{"compound": "Pca2₁ ZrO₂ with 12.5% Ti on the cation sites", "system": "(111) epitaxial film, biaxial strain of 0%, alloy modelled by one Zr₂₈Ti₄O₆₄ SQS, spatially uniform switching by oxygen transit through the metal planes, via Pbcm", "method": "r2SCAN+rVV10", "mean anion travel with respect to the cation sublattice [angstrom]": 0.728, "Z* of an anion averaged over its travel [e]": -2.02}
{"compound": "Sr-substituted polar orthorhombic Hf₀.₅Zr₀.₅O₂ with Sr on 3.12% of cation sites and 1.56% of the O sites vacant to compensate it", "system": "(111) epitaxial film, biaxial strain of +1%, alloy modelled by one Zr₁₆Hf₁₅SrO₆₃ SQS, spatially uniform switching by oxygen transit through the metal planes, via Pbcm", "method": "r2SCAN+rVV10", "mean anion travel with respect to the cation sublattice [angstrom]": 0.713, "Z* of an anion averaged over its travel [e]": -2.02}
{"compound": "wurtzite ZnO with zirconium substituted on 2.08% of cation sites and a compensating cation-vacancy concentration of 2.08% of cation sites", "system": "fully relaxed, one Zn₄₆ZrO₄₈ SQS, uniform switching through the layered hexagonal (P6_3/mmc) structure", "method": "r2SCAN+rVV10", "mean anion travel with respect to the cation sublattice [angstrom]": 1.168, "Z* of an anion averaged over its travel [e]": -1.99}
{"compound": "O-deficient orthorhombic Pca2_1 Hf₀.₅Zr₀.₅O₂ with uncompensated vacancies on 1.56% of the O sites", "system": "(111) epitaxial film, biaxial strain of +2%, alloy modelled by one Hf₁₆Zr₁₆O₆₃ SQS, spatially uniform switching by oxygen transit through the metal planes, via Pbcm", "method": "r2SCAN+rVV10", "mean anion travel with respect to the cation sublattice [angstrom]": 0.746, "Z* of an anion averaged over its travel [e]": -2.04}
{"compound": "polar orthorhombic HfO₂ (Pca2₁) with N on 3.12% of anion sites, charge-compensated by vacancies on 1.56% of O sites", "system": "biaxially strained (+2%) (111) film, Hf₃₂O₆₁N₂ cell, single-domain polarization reversal passing through the tetragonal phase", "method": "r2SCAN+rVV10", "remark": "the tetragonal structure is distorted", "mean anion travel with respect to the cation sublattice [angstrom]": 0.503, "Z* of an anion averaged over its travel [e]": -1.94}
{"compound": "HfO₂ (polar orthorhombic, No. 29) doped with Sc and P on 3.12% and 3.12% of the cation sites respectively", "system": "stress-free, single Hf₃₀ScPO₆₄ special quasirandom structure, collective polarization reversal through the Pbcm intermediate with oxygen crossing the cation planes", "method": "r2SCAN+rVV10", "mean anion travel with respect to the cation sublattice [angstrom]": 0.746, "Z* of an anion averaged over its travel [e]": -2.06}
{"compound": "(Na, Y)-codoped w-ZnO with Na on 4.17% and Y on 4.17% of cation sites", "system": "fully relaxed, one Zn₄₄Na₂Y₂O₄₈ SQS, uniform switching through the layered hexagonal (P6_3/mmc) structure", "method": "r2SCAN+rVV10", "mean anion travel with respect to the cation sublattice [angstrom]": 1.199, "Z* of an anion averaged over its travel [e]": -2.00}
{"compound": "Nd-substituted polar orthorhombic HfO₂ with Nd on 6.25% of cation sites and 1.56% of the O sites vacant to compensate it", "system": "film orientation (111), biaxial strain +2%, one Hf₃₀Nd₂O₆₃ SQS, switching path: uniform, polar ↔ spacer layer swap", "method": "r2SCAN+rVV10", "mean anion travel with respect to the cation sublattice [angstrom]": 0.458, "Z* of an anion averaged over its travel [e]": -1.94}